We ran AM05 on a (10-10)-oriented film of Mg2PtSi (about 7 Å thick (on the ordered crystal's own axes), with In for the outermost Mg) and found that its workfunction is 4.21 eV.